Calculated properties

CaPbMn2F8 (Cmmm) by r2SCAN+U shifted to the HSE06 gap => refractive index at long wavelengths 1.56, electronic permittivity 2.43, refractive index at 589 nm 1.58, birefringence at long wavelengths 0.024, birefringence at 589 nm 0.024, Abbe number 46
monoclinic C$_8$H$_{14}$Br$_2$N$_2$O$_2$ (P2$_1$/c) by r2SCAN+rVV10 shifted to the HSE06 gap => refractive index at long wavelengths 1.66, electronic permittivity 2.77, refractive index at 589 nm 1.69, birefringence at long wavelengths 0.171, birefringence at 589 nm 0.186, Abbe number 46
trigonal Sr$_3$TiGe$_2$O$_9$ (P-3m1) by r2SCAN shifted to the HSE06 gap => refractive index at long wavelengths 2.04, electronic permittivity 4.14, refractive index at 589 nm 2.08, birefringence at long wavelengths 0.001, birefringence at 589 nm 0.002, Abbe number 30
triclinic Na$_2$VOF$_5$ (P1) by r2SCAN shifted to the HSE06 gap => refractive index at long wavelengths 1.51, electronic permittivity 2.29, refractive index at 589 nm 1.54, birefringence at long wavelengths 0.169, birefringence at 589 nm 0.186, Abbe number 31
orthorhombic Na$_2$CoCl$_4$ (sodium tetrachlorocobaltate) (Pnma) by r2SCAN+U shifted to the HSE06 gap => refractive index at long wavelengths 1.61, electronic permittivity 2.58, refractive index at 589 nm 1.63, birefringence at long wavelengths 0.019, birefringence at 589 nm 0.021, Abbe number 42 [measured: refractive index = 1.55 (at 589 nm, least principal value)]
tetragonal Fr$_2$CaI$_2$Cl$_2$ (I4/mmm) by r2SCAN+rVV10 shifted to the HSE06 gap => refractive index at long wavelengths 1.78, electronic permittivity 3.16, refractive index at 589 nm 1.81, birefringence at long wavelengths 0.023, birefringence at 589 nm 0.027, Abbe number 31
monoclinic C$_6$H$_{12}$ClCuNO$_5$ (Cc) by r2SCAN+rVV10 shifted to the HSE06 gap => refractive index at long wavelengths 1.64, electronic permittivity 2.69, refractive index at 589 nm 1.66, birefringence at long wavelengths 0.039, birefringence at 589 nm 0.044, Abbe number 46
Li4FeHfO6 (C2) by r2SCAN+U shifted to the HSE06 gap => refractive index at long wavelengths 2.18, electronic permittivity 4.77, refractive index at 589 nm 1.83, birefringence at long wavelengths 0.206, birefringence at 589 nm 1.387, onset of direct absorption at 1 per μm 1.86 eV
monoclinic Tl$_2$VF$_6$ (C2/m) by r2SCAN+U shifted to the HSE06 gap => refractive index at long wavelengths 1.78, electronic permittivity 3.18, refractive index at 589 nm 1.82, birefringence at long wavelengths 0.048, birefringence at 589 nm 0.051, Abbe number 33
gamma-manganese dioxide (C2/m) by r2SCAN+U shifted to the HSE06 gap => refractive index at long wavelengths 2.65, electronic permittivity 7.02, refractive index at 589 nm 2.85, birefringence at long wavelengths 0.240, birefringence at 589 nm 0.252, onset of direct absorption at 1 per μm 2.75 eV [measured: MnO2 (phase not stated): refractive index = 2.4]
BaHo4Si5O17 (P21/m) by r2SCAN shifted to the HSE06 gap => refractive index at long wavelengths 1.71, electronic permittivity 2.93, refractive index at 589 nm 1.73, birefringence at long wavelengths 0.026, birefringence at 589 nm 0.027, Abbe number 66
orthorhombic NpTa$_3$O$_{10}$ (Fddd) by r2SCAN shifted to the HSE06 gap => refractive index at long wavelengths 2.01, electronic permittivity 4.03, refractive index at 589 nm 2.04, birefringence at long wavelengths 0.114, birefringence at 589 nm 0.119, Abbe number 41
FrLiPo (P4/nmm) by r2SCAN+rVV10 shifted to the HSE06 gap => refractive index at long wavelengths 2.33, electronic permittivity 5.44, refractive index at 589 nm 2.65, birefringence at long wavelengths 0.031, birefringence at 589 nm 0.076, onset of direct absorption at 1 per μm 2.02 eV
NaLuGeO4 (Pnma) by r2SCAN shifted to the HSE06 gap => refractive index at long wavelengths 1.74, electronic permittivity 3.02, refractive index at 589 nm 1.76, birefringence at long wavelengths 0.026, birefringence at 589 nm 0.027, Abbe number 53
rhombohedral NaNdS$_2$ (R-3m) by r2SCAN shifted to the HSE06 gap => refractive index at long wavelengths 2.23, electronic permittivity 4.99, refractive index at 589 nm 2.35, birefringence at long wavelengths 0.121, birefringence at 589 nm 0.148, Abbe number 14
Na5Nb2F13 (C2/m) by r2SCAN shifted to the HSE06 gap => refractive index at long wavelengths 1.48, electronic permittivity 2.18, refractive index at 589 nm 1.51, birefringence at long wavelengths 0.009, birefringence at 589 nm 0.029, onset of direct absorption at 1 per μm 2.21 eV
monoclinic KNa$_2$GaI$_4$ (P2/m) by r2SCAN+rVV10 shifted to the HSE06 gap => refractive index at long wavelengths 2.01, electronic permittivity 4.02, refractive index at 589 nm 2.10, birefringence at long wavelengths 0.034, birefringence at 589 nm 0.043, Abbe number 15
monoclinic Cu$_3$NiBr$_8$ (C2/m) by r2SCAN+U+rVV10 shifted to the HSE06 gap => refractive index at long wavelengths 2.36, electronic permittivity 5.55, refractive index at 589 nm 3.17, birefringence at long wavelengths 0.645, birefringence at 589 nm 1.667, onset of direct absorption at 1 per μm 1.80 eV
monoclinic HgGaAlSe$_2$S$_2$ (C2) by r2SCAN+rVV10 shifted to the HSE06 gap => refractive index at long wavelengths 2.51, electronic permittivity 6.30, refractive index at 589 nm 2.71, birefringence at long wavelengths 0.091, birefringence at 589 nm 0.150, onset of direct absorption at 1 per μm 2.46 eV
trigonal WMoTe$_2$Se$_2$ (P3m1) by r2SCAN shifted to the HSE06 gap + SOC => refractive index at long wavelengths 3.71, electronic permittivity 13.8, refractive index at 589 nm 4.58, birefringence at long wavelengths 0.784, birefringence at 589 nm 1.274, onset of direct absorption at 1 per μm 1.47 eV
tetragonal NaAcS$_2$ (I4$_1$/amd) by r2SCAN+rVV10 shifted to the HSE06 gap => refractive index at long wavelengths 2.15, electronic permittivity 4.63, refractive index at 589 nm 2.24, birefringence at long wavelengths 0.002, birefringence at 589 nm 0.003, Abbe number 17
monoclinic MgVSiO$_5$ (Cc) by r2SCAN+U shifted to the HSE06 gap => refractive index at long wavelengths 1.92, electronic permittivity 3.68, refractive index at 589 nm 1.97, birefringence at long wavelengths 0.193, birefringence at 589 nm 0.219, Abbe number 26
tetragonal NaLiUF$_6$ (P4$_2$nm) by r2SCAN+U shifted to the HSE06 gap => refractive index at long wavelengths 1.48, electronic permittivity 2.20, refractive index at 589 nm 1.49, birefringence at long wavelengths 0.027, birefringence at 589 nm 0.028, Abbe number 67
rhombohedral Rb$_3$K$_2$AuSb$_2$ (R-3m) by r2SCAN+rVV10 shifted to the HSE06 gap => refractive index at long wavelengths 2.57, electronic permittivity 6.59, refractive index at 589 nm 3.44, birefringence at long wavelengths 0.611, birefringence at 589 nm 1.498, onset of direct absorption at 1 per μm 2.06 eV
alpha-bismuth niobate by r2SCAN shifted to the HSE06 gap => refractive index at long wavelengths 2.28, electronic permittivity 5.18, refractive index at 589 nm 2.35, birefringence at long wavelengths 0.039, birefringence at 589 nm 0.046, Abbe number 23
tetragonal Cs$_2$NbCl$_5$F (I4mm) by r2SCAN+rVV10 shifted to the HSE06 gap => refractive index at long wavelengths 1.75, electronic permittivity 3.06, refractive index at 589 nm 1.79, birefringence at long wavelengths 0.022, birefringence at 589 nm 0.027, onset of direct absorption at 1 per μm 3.11 eV
orthorhombic Cs$_2$CdI$_3$Cl (Immm) by r2SCAN shifted to the HSE06 gap + SOC => refractive index at long wavelengths 1.89, electronic permittivity 3.57, refractive index at 589 nm 1.97, birefringence at long wavelengths 0.085, birefringence at 589 nm 0.119, Abbe number 14
monoclinic CsCaPS$_4$ (P2$_1$/m) by r2SCAN+rVV10 shifted to the HSE06 gap => refractive index at long wavelengths 2.06, electronic permittivity 4.23, refractive index at 589 nm 2.12, birefringence at long wavelengths 0.043, birefringence at 589 nm 0.053, Abbe number 23
tetragonal NaAcMo$_2$O$_8$ (I-4) by r2SCAN shifted to the HSE06 gap => refractive index at long wavelengths 2.01, electronic permittivity 4.02, refractive index at 589 nm 2.05, birefringence at long wavelengths 0.045, birefringence at 589 nm 0.049, Abbe number 30
orthorhombic Ca$_3$InP$_3$ (Pnma) by r2SCAN shifted to the HSE06 gap => refractive index at long wavelengths 2.87, electronic permittivity 8.23, refractive index at 589 nm 3.34, birefringence at long wavelengths 0.049, birefringence at 589 nm 0.132, onset of direct absorption at 1 per μm 2.09 eV
orthorhombic K$_2$LiCdBr$_5$ (Cmc2$_1$) by r2SCAN+rVV10 shifted to the HSE06 gap => refractive index at long wavelengths 1.78, electronic permittivity 3.17, refractive index at 589 nm 1.82, birefringence at long wavelengths 0.027, birefringence at 589 nm 0.030, Abbe number 30
trigonal RbInUBr$_6$ (P-31c) by r2SCAN+U shifted to the HSE06 gap => refractive index at long wavelengths 1.80, electronic permittivity 3.23, refractive index at 589 nm 1.87, birefringence at long wavelengths 0.069, birefringence at 589 nm 0.101, onset of direct absorption at 1 per μm 2.56 eV